Computed values

At the GGA-PBEsol level, C₄GeSi₅ (Imm2) shows a volume of 12 Å³ per atom.

According to GGA-PBEsol, Al₇Co (Pmmm) has a volume of 15 Å³ per atom.

At the LDA level, CdO₃Zn₂ (P3m1) shows an elastic constant C44 of 20.67 GPa.

At the LDA level, InGaAlAs3 (Imm2) shows a calculated smallest direct gap of 0.529 eV.